Calculated properties

Within r²SCAN+U, SrZnNiO3 (space group C2/m) is found to have a heat of formation of -1.90 eV/atom.

Within r²SCAN+rVV10, In₃AsS₃ (space group Cm, no. 8) is found to have a mass density of 4.67 g/cm3 and a cohesive energy of the solid of 3.51 eV/atom.

Within r²SCAN+rVV10, Cu2ReCl6 (space group P-31c) is found to have a max. atomic moment of 1.71 μ_B, a magnetization of 0.00 T and an energy of the lowest non-ferromagnetic order relative to the ferromagnetic state of -30 meV per magnetic atom.

Within r2SCAN meta-GGA, NbSi₂N₄ (space group P6₃/mmc, no. 194) is found to have a volume of 10.8 Å3/atom.